First-principles data

Task: estimate the DFT-PBE result for ZrTiH2 (Pm) (-0.75% biaxial strain in the (001) plane).
Answer: maximum first-shell bond length around zirconium 2.046 angstrom and lattice strain Δd/d0 of the (001) planes 0.640 %

Q: What does DFT-PBE give for ordered Co2Hf0.5Zr0.5Si2 (Cmmm) (at 2.5 GPa)?
A: The maximum first-shell bond length around zirconium is 3.043 angstrom and the relative volume variation is -1.281 %.

Q: What does DFT-PBE give for polar orthorhombic zirconium oxide?
A: The maximum first-shell bond length around zirconium is 2.295 angstrom.

Task: estimate the DFT (r2SCAN) result for MoZrSi4 (P2) ((010) plane strained biaxially by -0.8%).
Answer: maximum first-shell bond length around zirconium 3.297 angstrom and lattice strain Δd/d0 of the (010) planes 0.287 %

Q: What does DFT (r2SCAN) give for Zr5CN4 (C2/m) ((100) plane strained biaxially by -0.8%)?
A: The maximum first-shell bond length around zirconium is 2.336 angstrom and the lattice strain Δd/d0 of the (100) planes is 0.536 %.

Q: What does DFT-PBEsol give for HfZrTi2O8 (C222) (+0.8% uniaxial strain along [001])?
A: The maximum first-shell bond length around zirconium is 2.158 angstrom and the avg. transverse strain εT is -0.334 %.

Q: What does DFT-PBEsol give for Co2Mn2ZrCa (Imm2)?
A: The maximum first-shell bond length around zirconium is 3.075 angstrom.

Task: estimate the DFT-PBEsol result for Zr6NiTe2 (P-62m) (+2.4% biaxial strain in the (0001) plane) (remark: doubtful).
Answer: maximum first-shell bond length around zirconium 3.302 angstrom

Q: What does DFT-PBEsol give for Ti2ZrPb3O9 (Pmm2) ((010) plane strained biaxially by -3%)?
A: The maximum first-shell bond length around zirconium is 2.199 angstrom and the lattice strain Δd/d0 of the (010) planes is 2.179 %.

Q: What does DFT-PBE give for TiZrPbSrO6 (Pmm2) (+3% [001] uniaxial strain)?
A: The maximum first-shell bond length around zirconium is 2.422 angstrom and the avg. transverse strain εT is -0.685 %.

Q: What does DFT-PBEsol give for ordered Zr0.25Ti1.75N (Cm) ((001) plane strained biaxially by +1%)?
A: The maximum first-shell bond length around zirconium is 2.191 angstrom and the lattice strain Δd/d0 of the (001) planes is -0.986 %.

Q: What does DFT-PBEsol give for Hf2ZrAl (Pmm2)?
A: The maximum first-shell bond length around zirconium is 3.156 angstrom.